First-principles data

perturbation theory for the dielectric response (r2SCAN) predicts that Zn₃SbBr₃ in Pmm2 has a high-frequency dielectric constant ε∞ used in the polaron model of 5.02.
PBE predicts that MgRhAl₂ in P4₂/mnm has a formation energy per atom of -0.55 eV atom⁻¹.
r2SCAN predicts that LiZr₂GaAl₄ in P4/mmm has a volume of 17.0 Å³ per atom.
r2SCAN gives InS in Fm-3m a crystal density of 5.45 g/cc, an E_compound − E_competing phases of 167 meV atom⁻¹, a cohesive energy Ec of 3.22 eV atom⁻¹ and a density of states at the Fermi level of 0.51 per eV per atom. In the lab, InS (Pnnm) shows a density of 5.18 g/cm³.
the Wannier-Mott model (on r2SCAN's masses and permittivity) gives Ba₂CuAsF₂ in R3m an effective Bohr radius of the Mott-Wannier exciton of 28.8 angstrom and an excitonic binding energy EB from the Mott–Wannier model of 0.039 eV.
r2SCAN+rVV10 predicts that NiTa₂S₅ in Cmcm has a formation energy per atom of -1.06 eV atom⁻¹.
r2SCAN gives LaAu₂Al₂ in P4/nmm a formation energy per atom of -0.83 eV atom⁻¹.
a learned potential, on a structure that the potential relaxed and DFT didn't predicts that ZrNbBe₂Si₂ in P3̄m1 has a MLIP-relaxed volume (no DFT relaxation) of 13.53 Å³ per atom, an energy of formation ΔEf from a machine-learned interatomic potential at the geometry optimized with that potential rather than DFT of -0.593 eV atom⁻¹ and an energy relative to competing phases from a machine-learning potential, on a geometry optimized with the potential but not with DFT of 30 meV atom⁻¹.
r2SCAN predicts that K₃(N₃)₂Cl in P4/mmm has a highest Γ-point phonon frequency without LO–TO splitting of 2224 cm⁻¹, a position of the strongest Raman peak between 120 and 400 cm⁻¹ of 130 cm⁻¹, a Raman scattering efficiency of the strongest peak in the 120–400 cm⁻¹ range of 1.2 10⁻⁹ per cm and steradian, a total Raman dS/dΩ (non-LO modes, 120–400 cm⁻¹) of 1.4 10⁻⁹ per cm and steradian and an integrated intensity of the strongest Raman peak between 120 and 400 cm⁻¹ relative to the whole spectrum of 0.0 %.
r2SCAN predicts that ThSn₂ in Cmcm has a formation energy per atom of -0.58 eV atom⁻¹.
r2SCAN gives LaCu₂Si₂ in I4/mmm a phonon-limited resistivity along the most conductive direction at room temperature of 12.30 μΩ·cm, an electrical resistivity anisotropy ratio (max/min) of 1.08, a phonon-limited resistivity at 77 K from the Ziman formula (r2SCAN) of 1.84 μΩ·cm, a r2SCAN phonon-limited TCR at room temperature of 0.38 % per K, a r2SCAN Drude scattering time τ at room temperature of 15.0 fs and a plasma energy ħω_p (r2SCAN) of 5.03 eV.
r2SCAN predicts that BaAcTl2 in Amm2 has a crystal density of 8.25 g/cc, an E_compound − E_competing phases of 45 meV atom⁻¹, a cohesive energy Ec of 2.91 eV atom⁻¹ and a density of states at the Fermi level of 0.75 per eV per atom.